DFT results

* As(011̄2)/monolayer WS₂: r2SCAN+rVV10 with HSE06 band edges (remark: this method failed a lab check: a barrier's change between two contacts, against spectra) n-SBH 0.633 eV, p-SBH 1.433 eV
* WB on GaAs(001): r2SCAN with HSE06 band edges (remark: this method failed its lab check) n-SBH 0.87 eV, p-SBH 0.35 eV
* interface between Lu₃Si₅ and GaAs(110): r2SCAN interfacial energy γ -0.01 J/m²
* WSi₂(001) with a Cu(100) overlayer: r2SCAN+rVV10 interfacial work of separation 3.37 J/m², minimum distance across the interface d_min 2.22 Å, contact potential difference V_CPD 0.06 eV
* I4/mcm TiSb2(112) on P63/mmc BaNiO3(10-10): r2SCAN+rVV10 with HSE06 band edges (remark: this method failed a lab check: a barrier's change between two metals on one substrate) n-SBH 0.79 eV, p-SBH 2.40 eV
* YCu₅(101̄0) with an YMg(110) overlayer: r2SCAN+rVV10 interfacial work of separation 2.91 J/m², minimum distance across the interface d_min 2.61 Å, contact potential difference V_CPD -0.63 eV
* SrTiO₃(110)/cubic La₂O₃(110) junction: r2SCAN+rVV10 with HSE06 band edges valence band offset E_v(SrTiO₃) − E_v(La₂O₃) -0.24 eV, conduction band offset E_c(SrTiO₃) − E_c(La₂O₃) -1.81 eV
* a-Ga₂Sn₂O₇/4H-SiC interface: r2SCAN with hybrid band edges (remark: a learned potential made the glass; this method failed a lab check: barrier for electrons) conduction band offset (CBO, barrier for electrons) -1.853 eV
* Sb solute in Co at 650 K: r2SCAN grain-boundary segregation free energy ΔG_seg -0.845 eV, GB segregation energy at the energetically preferred site -1.075 eV, excess volume per solute atom 8.736 Å3
* Pd(100)/monolayer h-BN: r2SCAN+rVV10 with HSE06 band edges n-SBH 2.829 eV, p-SBH 2.792 eV
* F-43m BeTe(110) on I-42d CuInSe2(110), fit 2: r2SCAN+rVV10 (remark: this method missed its lab check) valence band offset E_v(BeTe) − E_v(CuInSe₂) -0.45 eV, conduction band offset E_c(BeTe) − E_c(CuInSe₂) 1.56 eV
* YIr2 on 6H-SiC(0001): r2SCAN interfacial energy γ 1.39 J/m²
* PdAs₂(100)/CuCrO₂(11̄02): r2SCAN+rVV10 with HSE06 band edges (remark: this method failed a lab check: a barrier's change between two metals on one substrate) n-SBH 2.09 eV, p-SBH 1.17 eV
* Pbam Pb3O4(100) on Fm-3m Mg2Sn(110): r2SCAN+rVV10 interfacial work of separation 2.06 J/m², minimum distance across the interface d_min 1.93 Å, dipole potential step across the interface 0.70 eV
* a-ZrO₂–Co₃Ta interface: r2SCAN (remark: a learned potential made the glass) separated-electrode WF 4.274 eV, work per unit area to separate the interface without relaxation 2.753 J/m²
* NaF(001) with a Pd(001) overlayer: r2SCAN+rVV10 with HSE06 band edges n-SBH 4.57 eV